{"compound": "monoclinic hafnium dioxide", "space_group": "P2_1/c, No. 14", "system": "Si_Hf center, total magnetic moment 0 μB for q = 0 and 1 μB for q = -1, metastable configuration at q = 0", "method": "DD-r2SCAN", "remark": "one vibration describes it poorly; the carrier changes its orbital on the way; from an extrapolated curve; such barriers missed their lab check, and real ones can be far lower", "ΔE_b for electron capture, q = 0 (classical, from potential energy curves along the configuration coordinate) [eV]": 0.30, "Marcus electron-capture barrier, q = 0 [eV]": 0.09}